{"compound": "trigonal Ag2Al3Co", "space_group": "P3m1, No. 156", "system": "neutral V_Ag (next to 6 Ag, 3 Al and 3 Co), supercell size: 24 atoms, reference: pure elements", "method": "SevenNet-l3i5 (machine-learned potential)", "formation energy [eV]": 0.59}
{"compound": "monoclinic AlCGaO", "space_group": "Pm, No. 6", "method": "MACE-MPA-0 (machine-learned potential)", "remark": "doubtful: it includes the strain energy of another functional's geometry", "formation energy [eV/atom]": -0.88}
{"compound": "orthorhombic ordered Zr0.5Ti0.5Si", "space_group": "Pmc21, No. 26", "system": "(010) surface plane, 15.5 Å thick film", "method": "DFT (LDA)", "remark": "doubtful: it includes the strain energy of another functional's geometry", "surface energy [J/m2]": 2.66}
{"compound": "MoSe2", "system": "Nb_Mo in a sheet, doped with 25% niobium", "method": "DFT (PBEsol)", "work function [eV]": 5.55}
{"compound": "orthorhombic CNNbTa", "space_group": "Pmm2, No. 25", "system": "neutral V_Ta (next to 4 C and 2 N), supercell size: 32 atoms, reference: pure elements", "method": "DFT (r2SCAN)", "formation energy [eV]": 4.36}
{"compound": "tetragonal CSiSn2", "space_group": "P-4m2, No. 115", "system": "Bi_Sn, 1/16 substitution", "method": "LAK", "density of states within about 0.4 eV of the Fermi level [states/eV per atom]": 0.105}
{"compound": "orthorhombic ordered HfSn0.5Si0.5O4", "space_group": "Cmm2, No. 35", "system": "neutral V_O (site 4 of 4), supercell size: 24 atoms", "method": "LAK", "calculated widest gap near the Fermi level [eV]": 2.296, "calculated gap between filled and empty levels [eV]": 2.296}
{"compound": "4H-Ag", "space_group": "P63/mmc", "method": "SCC-DFTB (tight binding)", "density of states within about 0.2 eV of the Fermi level [states/eV per atom]": 0.346, "mean Fermi velocity [10⁵ m/s]": 11.29}